First-principles data

Formula; Symmetry; System; Method; Result; measured
AgAl6; C2/m; -; MACE-MPA-0 (machine-learned potential); "Voigt–Reuss–Hill shear modulus 23.82 GPa; Hill-averaged Young's modulus 65.18 GPa; Poisson's ratio from the Hill-averaged bulk and shear moduli 0.368; polycrystalline longitudinal sound velocity 5.445 km s⁻¹; transverse acoustic velocity v_T in polycrystalline form 2.486 km s⁻¹; Θ_D (elastic) 327.0 K"; -
CuAgCdSiS2Te2; C2, no. 5; -; PBEsol; "Voigt–Reuss–Hill shear modulus 19.09 GPa; Hill-averaged Young's modulus 51.69 GPa; ω_max(Γ) of the simulation cell 436.4 1/cm; ΔE_mix vs. Fmm2 Cu2CdSiS2Te2 and Fmm2 Ag2CdSiS2Te2 -1.803 meV/atom; Poisson's ratio from the Hill-averaged bulk and shear moduli 0.354; polycrystalline longitudinal sound velocity 3.945 km s⁻¹"; -
SiGe3N4O2; P1; -; PBEsol; "Voigt–Reuss–Hill shear modulus 67.05 GPa; Hill-averaged Young's modulus 160.4 GPa; ω_max(Γ) of the simulation cell 974.5 1/cm; ΔE_mix vs. Cmc21 Si2N2O and Cmc21 Ge2N2O 1.601 meV/atom; Poisson's ratio from the Hill-averaged bulk and shear moduli 0.196; polycrystalline longitudinal sound velocity 6.535 km s⁻¹"; -
TaPdRhAl; I4/mmm; -; PET-OMAD-S (machine-learned potential); "Voigt–Reuss–Hill shear modulus 95.51 GPa; Hill-averaged Young's modulus 247.5 GPa; ω_max(Γ) of the simulation cell 352.0 1/cm; ΔE_mix vs. P4/mmm TaRh2Al and P4/mmm TaPd2Al 1.782 meV/atom; Poisson's ratio from the Hill-averaged bulk and shear moduli 0.296; polycrystalline longitudinal sound velocity 5.253 km s⁻¹"; -
MgSc2Sn; P4/mmm, no. 123; -; PET-OMat-S (machine-learned potential); "Voigt–Reuss–Hill shear modulus 38.31 GPa; Hill-averaged Young's modulus 95.78 GPa; elastic constant C11 110.7 GPa; elastic constant C12 30.29 GPa; elastic constant C13 50.97 GPa; elastic constant C33 89.25 GPa"; -
InGaAlAs3; P3m1, no. 156; -; PET-MAD-S 1.6+D3(BJ) (machine-learned potential); "Voigt–Reuss–Hill shear modulus 34.49 GPa; Hill-averaged Young's modulus 87.63 GPa; elastic constant C11 114.2 GPa; elastic constant C12 40.90 GPa; elastic constant C13 32.60 GPa; elastic constant C33 131.9 GPa"; -
Si; Ia-3, no. 206; at 2 GPa; r2SCAN; "Voigt–Reuss–Hill shear modulus 78.64 GPa; Hill-averaged Young's modulus 187.5 GPa; elastic constant C11 210.3 GPa; elastic constant C12 47.10 GPa; elastic constant C44 76.73 GPa; Poisson's ratio from the Hill-averaged bulk and shear moduli 0.192"; Si (Fd-3m) at ambient pressure: shear modulus = 66.7 GPa (298 K, Voigt-Reuss-Hill average), Young's modulus = 160 GPa (300 K, nominal value), Poisson's ratio = 0.22 (298 K)
TiV2C2; Immm, no. 71; -; SevenNet-l3i5 (machine-learned potential); "Voigt–Reuss–Hill shear modulus 106.5 GPa; Hill-averaged Young's modulus 274.7 GPa; Poisson's ratio from the Hill-averaged bulk and shear moduli 0.290; polycrystalline longitudinal sound velocity 8.308 km s⁻¹; transverse acoustic velocity v_T in polycrystalline form 4.517 km s⁻¹; Θ_D (elastic) 673.4 K"; -
ordered ZnS0.2Se0.6Te0.2; Imm2, no. 44; -; PET-OMat-S (machine-learned potential); "Voigt–Reuss–Hill shear modulus 26.56 GPa; Hill-averaged Young's modulus 68.56 GPa; Poisson's ratio from the Hill-averaged bulk and shear moduli 0.291; polycrystalline longitudinal sound velocity 4.243 km s⁻¹; transverse acoustic velocity v_T in polycrystalline form 2.305 km s⁻¹; Θ_D (elastic) 265.3 K"; -
Sr2CaSnTe4; P2/m, no. 10; -; PET-MAD-S 1.6 (machine-learned potential); "Voigt–Reuss–Hill shear modulus 23.95 GPa; Hill-averaged Young's modulus 59.43 GPa; Poisson's ratio from the Hill-averaged bulk and shear moduli 0.241; polycrystalline longitudinal sound velocity 3.736 km s⁻¹; transverse acoustic velocity v_T in polycrystalline form 2.184 km s⁻¹; Θ_D (elastic) 220.6 K"; -
CdIn2SnO6; R-3, no. 148; -; PET-MAD-S 1.6 (machine-learned potential); "Voigt–Reuss–Hill shear modulus 60.51 GPa; Hill-averaged Young's modulus 158.9 GPa; elastic constant C11 260.3 GPa; elastic constant C12 129.5 GPa; elastic constant C13 77.44 GPa; elastic constant C33 208.7 GPa"; -
CaLa2SbN; P4/mmm, no. 123; -; PET-MAD-S 1.6 (machine-learned potential); "Voigt–Reuss–Hill shear modulus 35.64 GPa; Hill-averaged Young's modulus 90.41 GPa; elastic constant C11 120.2 GPa; elastic constant C12 33.40 GPa; elastic constant C13 43.76 GPa; elastic constant C33 103.2 GPa"; -
Rb2CdI3Cl; Immm, no. 71; -; PBEsol; "Voigt–Reuss–Hill shear modulus 5.02 GPa; Hill-averaged Young's modulus 13.62 GPa; Poisson's ratio from the Hill-averaged bulk and shear moduli 0.356; polycrystalline longitudinal sound velocity 2.322 km s⁻¹; transverse acoustic velocity v_T in polycrystalline form 1.097 km s⁻¹"; -
YHfGe; P4/nmm; -; PET-OMat-S (machine-learned potential); "Voigt–Reuss–Hill shear modulus 40.87 GPa; Hill-averaged Young's modulus 105.4 GPa; elastic constant C11 116.6 GPa; elastic constant C12 79.86 GPa; elastic constant C13 49.24 GPa; elastic constant C33 159.2 GPa"; -
CuInSn; Ima2, no. 46; -; PET-OMat-S (machine-learned potential); "Voigt–Reuss–Hill shear modulus 20.98 GPa; Hill-averaged Young's modulus 56.33 GPa; Poisson's ratio from the Hill-averaged bulk and shear moduli 0.342; polycrystalline longitudinal sound velocity 3.325 km s⁻¹; transverse acoustic velocity v_T in polycrystalline form 1.628 km s⁻¹; Θ_D (elastic) 198.1 K"; -
Ca3LaY3O9; R3; -; MACE-MPA-0+D3(BJ) (machine-learned potential); "Voigt–Reuss–Hill shear modulus 40.21 GPa; Hill-averaged Young's modulus 106.9 GPa; elastic constant C11 184.7 GPa; elastic constant C12 88.05 GPa; elastic constant C13 49.07 GPa; elastic constant C33 199.3 GPa"; -
ordered Cd0.375Mg0.625S0.75Se0.25; P3m1, no. 156; -; MACE-MPA-0 (machine-learned potential); "Voigt–Reuss–Hill shear modulus 15.75 GPa; Hill-averaged Young's modulus 42.81 GPa; elastic constant C11 73.72 GPa; elastic constant C12 44.32 GPa; elastic constant C13 34.53 GPa; elastic constant C33 80.47 GPa"; -
K2TlInBr4; P2/m; -; MACE-MPA-0 (machine-learned potential); "Voigt–Reuss–Hill shear modulus 6.32 GPa; Hill-averaged Young's modulus 16.78 GPa; Poisson's ratio from the Hill-averaged bulk and shear moduli 0.328; polycrystalline longitudinal sound velocity 2.525 km s⁻¹; transverse acoustic velocity v_T in polycrystalline form 1.277 km s⁻¹; Θ_D (elastic) 126.3 K"; -
NaLaTi2O6; C2/m, no. 12; -; SevenNet-0 (machine-learned potential); "Voigt–Reuss–Hill shear modulus 31.20 GPa; Hill-averaged Young's modulus 80.63 GPa; Poisson's ratio from the Hill-averaged bulk and shear moduli 0.292; polycrystalline longitudinal sound velocity 5.427 km s⁻¹; transverse acoustic velocity v_T in polycrystalline form 2.942 km s⁻¹; Θ_D (elastic) 385.6 K"; -
Hf2PtS3Se3; P3m1, no. 156; -; rVV10; "Voigt–Reuss–Hill shear modulus 27.56 GPa; Hill-averaged Young's modulus 67.88 GPa; elastic constant C11 137.8 GPa; elastic constant C12 31.78 GPa; elastic constant C13 15.56 GPa"; -
Zn2Si2PSb3; C2; -; MACE-MPA-0 (machine-learned potential); "Voigt–Reuss–Hill shear modulus 22.84 GPa; Hill-averaged Young's modulus 60.47 GPa; Poisson's ratio from the Hill-averaged bulk and shear moduli 0.324; polycrystalline longitudinal sound velocity 4.312 km s⁻¹; transverse acoustic velocity v_T in polycrystalline form 2.201 km s⁻¹; Θ_D (elastic) 248.9 K"; -
Cu2GeS3; P31m, no. 157; -; PET-MAD-S 1.6 (machine-learned potential); "Voigt–Reuss–Hill shear modulus 26.47 GPa; Hill-averaged Young's modulus 70.86 GPa; E − E(Cmc21) 94.24 meV/atom; Poisson's ratio from the Hill-averaged bulk and shear moduli 0.339; polycrystalline longitudinal sound velocity 4.945 km s⁻¹; transverse acoustic velocity v_T in polycrystalline form 2.443 km s⁻¹"; Cu2GeS3 (high-temperature cubic, F-43m): longitudinal speed of sound = 5.66 km/s (polycrystal, ultrasonic)
Ta2Ti3Mn; R-3m, no. 166; -; MACE-MPA-0 (machine-learned potential); "Voigt–Reuss–Hill shear modulus 60.76 GPa; Hill-averaged Young's modulus 162.7 GPa; elastic constant C11 245.4 GPa; elastic constant C12 95.56 GPa; elastic constant C13 138.8 GPa; elastic constant C33 299.4 GPa"; -
Cd2HgSTe2; I-4m2, no. 119; -; Stillinger-Weber (force field); "Voigt–Reuss–Hill shear modulus 21.39 GPa; Hill-averaged Young's modulus 55.70 GPa; elastic constant C11 73.73 GPa; elastic constant C12 27.82 GPa; elastic constant C13 36.73 GPa; elastic constant C33 72.13 GPa"; -